Calculated properties

PaCI (R-3m) by r2SCAN+rVV10 → magnetization M 0.00 Bohr magnetons per atom
Mg$_2$SnP$_2$Te (No. 119) by r2SCANh → formation energy from the elements -0.61 eV/atom